{"compound": "monoclinic HgAg2GeSe3Te", "space_group": "Cm, no. 8", "method": "DFT (PBEsol)", "remark": "without LO-TO splitting", "top optical phonon [cm⁻¹]": 255}
{"compound": "hexagonal Zn2Ag3La", "space_group": "P63/mmc, no. 194", "method": "DFT (PBEsol)", "lowest optical phonon at the zone centre (negative if imaginary) [cm⁻¹]": 29.03}